[PET-OMat-S (machine-learned potential)] TaW2Co (Fm-3m) (remark: not the ground state): speed of sound (longitudinal, polycrystalline) = 4.451 km s⁻¹, transverse sound velocity v_t of the polycrystalline aggregate = 2.173 km s⁻¹, elastic Debye temperature θ_D = 292.3 K
[MACE-MPA-0 (machine-learned potential)] La3Li3Bi4 (I-43d): speed of sound (longitudinal, polycrystalline) = 3.199 km s⁻¹, transverse sound velocity v_t of the polycrystalline aggregate = 1.944 km s⁻¹, elastic Debye temperature θ_D = 213.2 K
[SevenNet-l3i5 (machine-learned potential)] Ba2UCoS6 (Fm-3m): speed of sound (longitudinal, polycrystalline) = 4.278 km s⁻¹, transverse sound velocity v_t of the polycrystalline aggregate = 2.262 km s⁻¹, elastic Debye temperature θ_D = 263.6 K
[PET-OMat-S (machine-learned potential)] CuInSn (F-43m): speed of sound (longitudinal, polycrystalline) = 3.424 km s⁻¹, transverse sound velocity v_t of the polycrystalline aggregate = 1.587 km s⁻¹, elastic Debye temperature θ_D = 190.0 K
[GGA-PBEsol] Ti6AlGa2N3 (C2/c): speed of sound (longitudinal, polycrystalline) = 7.536 km s⁻¹, transverse sound velocity v_t of the polycrystalline aggregate = 4.419 km s⁻¹, elastic Debye temperature θ_D = 623.8 K
[MACE-MPA-0 (machine-learned potential)] Cu6SnWS8 (F-43m): speed of sound (longitudinal, polycrystalline) = 4.131 km s⁻¹, transverse sound velocity v_t of the polycrystalline aggregate = 2.081 km s⁻¹, elastic Debye temperature θ_D = 255.7 K
[SevenNet-0 (machine-learned potential)] TiTaRe4 (F-43m): speed of sound (longitudinal, polycrystalline) = 4.677 km s⁻¹, transverse sound velocity v_t of the polycrystalline aggregate = 1.651 km s⁻¹, elastic Debye temperature θ_D = 219.3 K
[PET-OMat-S (machine-learned potential)] MoCr4Al (F-43m): speed of sound (longitudinal, polycrystalline) = 6.980 km s⁻¹, transverse sound velocity v_t of the polycrystalline aggregate = 3.590 km s⁻¹, elastic Debye temperature θ_D = 510.3 K
[GGA-PBEsol] WCr2PtC (P4/mmm): speed of sound (longitudinal, polycrystalline) = 6.013 km s⁻¹, transverse sound velocity v_t of the polycrystalline aggregate = 3.451 km s⁻¹, elastic Debye temperature θ_D = 497.5 K
[PET-OMAD-S (machine-learned potential)] SnSTe (F-43m), on the lattice of ReSTe: speed of sound (longitudinal, polycrystalline) = 4.566 km s⁻¹, transverse sound velocity v_t of the polycrystalline aggregate = 1.808 km s⁻¹, elastic Debye temperature θ_D = 220.8 K
[SevenNet-l3i5 (machine-learned potential)] Sr2UZnO6 (Fm-3m): speed of sound (longitudinal, polycrystalline) = 5.063 km s⁻¹, transverse sound velocity v_t of the polycrystalline aggregate = 2.529 km s⁻¹, elastic Debye temperature θ_D = 347.1 K
[r²SCAN] nickel ditelluride (Pa-3), with the lattice vectors of PdTe2: speed of sound (longitudinal, polycrystalline) = 2.864 km s⁻¹, transverse sound velocity v_t of the polycrystalline aggregate = 1.534 km s⁻¹, elastic Debye temperature θ_D = 174.9 K
[MACE-MPA-0 (machine-learned potential)] half-Heusler ThRhSb: speed of sound (longitudinal, polycrystalline) = 4.287 km s⁻¹, transverse sound velocity v_t of the polycrystalline aggregate = 2.149 km s⁻¹, elastic Debye temperature θ_D = 245.7 K
[r²SCAN] CoNi2Cu3Al6 (Pm): speed of sound (longitudinal, polycrystalline) = 6.622 km s⁻¹, transverse sound velocity v_t of the polycrystalline aggregate = 3.640 km s⁻¹, elastic Debye temperature θ_D = 524.4 K
[r²SCAN] Ir7In (Fm-3m): speed of sound (longitudinal, polycrystalline) = 5.273 km s⁻¹, transverse sound velocity v_t of the polycrystalline aggregate = 2.977 km s⁻¹, elastic Debye temperature θ_D = 401.3 K
[SevenNet-l3i5 (machine-learned potential)] Re3Si (Fm-3m): speed of sound (longitudinal, polycrystalline) = 4.495 km s⁻¹, transverse sound velocity v_t of the polycrystalline aggregate = 1.817 km s⁻¹, elastic Debye temperature θ_D = 252.8 K